Calculated properties

Crystal & Space group & System & measured & Theory & Remark & Electron affinity χ [eV] \\
\hline
SnGeSb4Te8 & - & sheet & - & PBEsol & doubtful & 4.22 \\
(110)-oriented AlN surface & F$\bar{4}$3m, No. 216 & 6.2 Å thick layer & AlN (P63mc): electron affinity 1.9 eV & HSE06@PBE & - & 2.85 \\
(001)-oriented rock-salt PbSe surface & - & 15.3 Å thick layer & PbSe (Fm-3m): electron affinity 4.2 eV & PBE & - & 3.74 \\
(010)-oriented ordered Ga$_{0.5}$Al$_{0.5}$P surface & Pmc2$_{1}$, No. 26 & 6.7 Å thick layer & - & PBEsol & - & 3.85 \\
ordered In$_{0.5}$Ga$_{0.5}$S & P6$_{3}$mc, No. 186 & two-dimensional crystal, 3-layer-thick film & - & LDA & doubtful & 5.42 \\
(11$\bar{2}$0)-oriented CuPt-ordered In$_{0.5}$Ga$_{0.5}$As surface & - & 8.4 Å thick layer & - & TPSS & - & 3.92 \\
(001)-oriented ordered Hf$_{0.5}$Zr$_{0.5}$O$_{2}$ surface & P2$_{1}$, No. 4 & 15.9 Å thick layer & - & PBEsol & - & 0.96 \\
(11$\bar{2}$0)-oriented In$_{2}$GaAlN$_{4}$ surface & P3m1, No. 156 & 5.1 Å thick layer & - & HSE06@PBE & - & 4.50 \\